ordered SnS0.6Se0.4 [R-3m] was studied in PET-MAD-S 1.6 (machine-learned potential), where its formation energy from the elements equals -0.42 eV/atom.
PdNiCuGa [I-4m2] was studied in DFT-PBEsol, where its formation energy from the elements equals -0.37 eV/atom.
LaAuTe2 [Pnnm] was studied in DFT-PBEsol, where its formation energy from the elements equals -0.89 eV/atom.
In2SeS5 [P1] was studied in HSE06+D3(BJ), where its formation energy from the elements equals -0.43 eV/atom.
HfTa2Ge2Si4 [C222] was studied in AM05 (remark: doubtful: it includes the strain energy of another functional's geometry), where its formation energy from the elements equals -0.55 eV/atom.
Within DFT (LDA), Ga2Al2N3P [P3m1] is found to have a formation energy from the elements of -0.94 eV/atom.
TiCoCuIn [F-43m] was studied in DFT (LDA), where its formation energy from the elements equals -0.20 eV/atom.
CsNaWCl6 [P312] was studied in DFT-r2SCAN, where its formation energy from the elements equals -1.47 eV/atom.
ordered YNi2GeSb0.5As0.5 [Amm2] was studied in DFT (LDA) (remark: doubtful: it includes the strain energy of another functional's geometry), where its formation energy from the elements equals -0.77 eV/atom.
TaMoPt2 [Pmmm] was studied in MS1 (remark: doubtful: it includes the strain energy of another functional's geometry), where its formation energy from the elements equals -0.56 eV/atom.
W2IrPt [Cmmm] was studied in optB88-vdW, where its formation energy from the elements equals -0.23 eV/atom.
Hf2SnAs3 [P-4m2] was studied in DFT-r2SCAN, where its formation energy from the elements equals -0.67 eV/atom.
TiSn3Te7S [Pm] was studied in rVV10, where its formation energy from the elements equals -0.30 eV/atom.
Within MACE-MPA-0 (machine-learned potential), Y3Sc2InN6 [C2/m] is found to have a formation energy from the elements of -1.42 eV/atom.
Li2TaBiO6 [R3] was studied in RPA@r²SCAN, where its formation energy from the elements equals -2.09 eV/atom.
Pb5ZnSe2Te4 [P3m1] was studied in SCAN+rVV10, where its formation energy from the elements equals -0.26 eV/atom.
Within r²SCAN+SOC, ScPtSn [F-43m] is found to have a formation energy from the elements of -1.11 eV/atom.
ordered Mg0.2Zn0.8Te0.6Se0.4 [P1] was studied in DFT-PBEsol, where its formation energy from the elements equals -0.58 eV/atom.
Within PET-OMAD-S (machine-learned potential), La2SbAs [R-3m] is found to have a formation energy from the elements of -1.23 eV/atom.
Within rev-vdW-DF2, BaCa3CdTe5 [Cm] (remark: doubtful: it includes the strain energy of another functional's geometry) is found to have a formation energy from the elements of -1.38 eV/atom.
Within rSCAN, ordered W0.5Mo0.5Al [Pm] (remark: doubtful: it includes the strain energy of another functional's geometry) is found to have a formation energy from the elements of -0.11 eV/atom.
Within DFT-r2SCAN, ordered HgSe0.625Te0.375 [P3m1] is found to have a formation energy from the elements of -0.21 eV/atom.
Within DFT-HSE06, AuCuSb2 [Amm2] (remark: doubtful: it includes the strain energy of another functional's geometry) is found to have a formation energy from the elements of 0.02 eV/atom.
Within TM, ScAgPb [F-43m] is found to have a formation energy from the elements of -0.20 eV/atom.